Computed values

According to a calculation of effective masses (r2SCAN on HSE06's structure, without spin-orbit coupling), ordered Ca$_3$GeSe$_{1.5}$S$_{2.5}$ (space group Cm, no. 8) has a hole effective mass in the lightest direction of 0.21 m_0, an effective hole mass m$_h$* along the direction of largest mass of 0.26 m_0, a vertical energy spacing from the valence band edge to the next band below of 0.58 eV, a minimum interband spacing to the next-higher band over near-edge electron states of 0.06 eV, a minimum VB1–VB2 splitting over states near the VBM of 0.48 eV and a r2SCAN max(m$_e$*, m$_h$*) over all directions of 1.01 m_0.
At the a calculation of effective masses (r2SCAN on HSE06+D3's structure, without spin-orbit coupling) level, Lu$_2$CBr$_2$ (space group R$\bar{3}$m, no. 166) shows a hole effective mass in the lightest direction of 1.04 m_0, an effective hole mass m$_h$* along the direction of largest mass of 10.12 m_0, a vertical energy spacing from the valence band edge to the next band below of 0.00 eV, a minimum interband spacing to the next-higher band over near-edge electron states of 3.41 eV and a minimum VB1–VB2 splitting over states near the VBM of 0.00 eV.